DFT results

Compound	Functional	H<sub>2</sub>O binding energy [kJ/mol]	Calculated density [g/cm³]
TON-SiO<sub>2</sub> (2 –CF<sub>2</sub>– linkers)	r2SCAN-D4	37.2	2.05